{"formula": "Si: the Si(001) surface with 1 C, 1 Ge and 1 H added, structure ea991a", "xc": "PBEsol", "energy from the start [eV]": -0.19}